CsK₂Br₃ (I4/mmm) by DFT-HSE06 (remark: doubtful: it includes the strain energy of another functional's geometry) -> ΔE relative to P3̄m1 16.06 meV atom⁻¹
SrAg2Se2 (R-3m) by BLYP -> ΔE relative to P3̄m1 63.97 meV atom⁻¹
MgZn₂O₃ (Imm2) by DFT (LDA) (remark: doubtful: it includes the strain energy of another functional's geometry) -> ΔE relative to P3̄m1 -16.54 meV atom⁻¹
β-diniobium carbide by MACE-MPA-0 (machine-learned potential) -> ΔE relative to P3̄m1 17.75 meV atom⁻¹
germanium phosphide (R3̄m) by MS-B86bl (remark: doubtful: it includes the strain energy of another functional's geometry) -> ΔE relative to P3̄m1 -30.63 meV atom⁻¹
TiW₂ (Fd3̄m) by RPA@r²SCAN -> ΔE relative to P3̄m1 121.9 meV atom⁻¹
ScAgTe₂ (P4̄m2) by TPSSh (remark: doubtful: it includes the strain energy of another functional's geometry) -> ΔE relative to P3̄m1 83.17 meV atom⁻¹
Hf₂N₂Se (P6₃/mmc) by vdW-DF (remark: doubtful: it includes the strain energy of another functional's geometry) -> ΔE relative to P3̄m1 -9.62 meV atom⁻¹
La2O3 (R-3) by HISS (remark: doubtful: it includes the strain energy of another functional's geometry) -> ΔE relative to P3̄m1 96.85 meV atom⁻¹